DFT results

formula & system & functional & result \\
\hline
H-terminated Si(111) (initially one H per surface Si) with 2.6 H atoms per nm² replaced by Cl & recoil ejection of SiCl from the surface, recoil: 9.603 eV to whole SiCl, direction: outward normal, Si-Si bonds to surface: 3, depth of group's Si below highest atom: 2.08 Å, cell: 1.15 nm², temperature: 0 K, one trajectory & r²SCAN molecular dynamics & max atomic displacement (slab atoms, at the time of SiCl escape) 0.31 Å \\
β-Si3N4(0001) with 6.0 F and 6.0 NH per nm² & recoil ejection of SiF from the surface, kick 25° from the outward normal at a random open azimuth to the group SiF as a whole, which has 3 Si-N bonds to the surface and whose Si lies 1.28 Å below the highest atom, 1.50 nm² cell at 0 K, one trajectory after a recoil of 21.89 eV & r²SCAN molecular dynamics & max atomic displacement (slab atoms, at the time of SiF escape) 2.03 Å \\